First-principles data

Crystal & Symmetry & Case & Method & Result \\
\hline
tetragonal lanthanum copper silver germanide (LaCuAgGe$_2$) & No. 119 & - & MVS & mean density of states in a window of roughly ±0.2 eV centred on E$_F$ 0.254 states/eV per atom \\
trigonal ZnCoBa$_2$O$_2$Se$_2$ & No. 156 & in the unit cell of Sr$_2$CoZnO$_2$Se$_2$ & DFT-LDA & mean density of states in a window of roughly ±0.2 eV centred on E$_F$ 0.352 states/eV per atom; spin polarization near E$_F$ -74.46 %; highest spin magnetic moment among all atomic sites 2.213 Bohr magnetons \\
monoclinic TaMo$_5$ intermetallic & No. 10 & uniaxial strain ∥ [100]: -2% & r²SCAN & mean density of states in a window of roughly ±0.2 eV centred on E$_F$ 0.473 states/eV per atom; total energy per atom referenced to zero strain 5.847 meV/atom; uniaxial stress (tension positive) -5.939 GPa \\
tetragonal tantalum silicide (Ta$_2$Si) & No. 140 & ε$_{biax}$ = -1.5% in the (001) plane & r²SCAN & mean density of states in a window of roughly ±0.2 eV centred on E$_F$ 0.489 states/eV per atom; average in-plane stress (tensile positive) -5.663 GPa \\